formula & system & theory & remark & result \\
\hline
low-density a-InGaZnO4 (5.53 g/cm³) with interstitial H & 168-atom sample no. 8, Fermi level at the conduction band minimum, against ½H2 & r2SCAN & a learned potential made the glass; the activation energy is too high, to judge by measurements & formation plus migration energy for long-range diffusion, from the lowest-energy site, charge state +1 0.26 eV \\
V_O in a-In-Ga-Zn-O (In:Ga:Zn = 10:1:1) & 177-atom sample no. 1, Fermi level at the conduction band minimum, against ½O2 & HSE06 (relaxed in HSE06) & a learned potential made the glass; not checked against measurements & formation plus migration energy for long-range diffusion, from the lowest-energy site, charge state +2 2.89 eV \\
an O vacancy in amorphous In-Ga-Zn oxide (In:Ga:Zn = 5:1:3) & 168-atom sample no. 2, Fermi level at the conduction band minimum, against ½O2 & HSE06 & a learned potential made the glass; not checked against measurements; the highest saddle's energy is only estimated; corrected for the glass's own relaxation & formation plus migration energy for long-range diffusion, from the lowest-energy site, charge state +2 2.65 eV \\
a-In-Ga-Zn-O (In:Ga:Zn = 4:1:1) containing an H_i defect & mean over samples, Fermi level at the conduction band minimum, against ½H2 & HSE06 & a learned potential made the glass; the activation energy is too high, to judge by measurements & formation plus migration energy for long-range diffusion, from the lowest-energy site, charge state +1 -0.04 eV \\
oxygen vacancy in amorphous Ga–Zn–O (Ga:Zn = 1:1) & 162-atom sample no. 1, Fermi level at the conduction band minimum, against ½O2 & DD-PBE0 & a learned potential made the glass; not checked against measurements & formation plus migration energy for long-range diffusion, from the lowest-energy site, charge state +2 5.88 eV \\
V_O in a-In-Ga-Zn-O (In:Ga:Zn = 1:3:6) & 154-atom sample no. 7, Fermi level at the conduction band minimum, against ½O2 & DD-PBE0 & a learned potential made the glass; not checked against measurements & formation plus migration energy for long-range diffusion, from the lowest-energy site, charge state +2 5.66 eV \\
a-In-Ga-Zn-O (In:Ga:Zn = 1:3:2) containing an H_i defect & 168-atom sample no. 2, Fermi level at the conduction band minimum, against ½H2 & HISS & a learned potential made the glass; the activation energy is too high, to judge by measurements & formation plus migration energy for long-range diffusion, from the lowest-energy site, charge state +1 1.14 eV \\
vacant O site in amorphous In2O3 & 180-atom sample no. 1, Fermi level at the conduction band minimum, against ½O2 & r2SCAN & a learned potential made the glass; not checked against measurements; the highest saddle's energy is only estimated; corrected for the glass's own relaxation; a lower path may be missing & formation plus migration energy for long-range diffusion, from the lowest-energy site, charge state +2 1.75 eV \\